Within LAK on r2SCAN geometries, an O atom (bonded to 1 Ga and 2 Zn at 1.81 to 1.92 Å) in low-density non-crystalline InGaZnO$_{4}$ (mass density 4.75 g/cm³) (defect-free, quenched sample 5) (remark: such values missed their lab check; a learned potential made the glass) is found to have a ¹⁷O quadrupolar coupling constant C_Q of 5.60 MHz. Within DFT-r2SCAN, an O atom (bonded to 3 In and 1 Zn at 1.96 to 2.21 Å) in amorphous mixed oxide of indium, gallium and zinc in the atomic proportions 4:2:3 (defect-free, quenched sample 1) (remark: such values missed their lab check; a learned potential made the glass) is found to have a ¹⁷O quadrupolar coupling constant C_Q of 2.46 MHz and an asymmetry parameter of the nuclear quadrupole interaction of 0.63. Within HSE06 on r2SCAN geometries, an O atom (bonded to 3 Ga; 2.65 Å from the defect) at interstitial H (charge -1; as H on metal; nearest metals Ga at 1.6 Å, Ga at 2.0 Å, Ga at 2.7 Å, Ga at 2.8 Å and Ga at 3.2 Å) in amorphous Ga2O3 (remark: such values missed their lab check; a learned potential made the glass; usually not the lowest form at this charge) is found to have a ¹⁷O quadrupolar coupling constant C_Q of 5.49 MHz.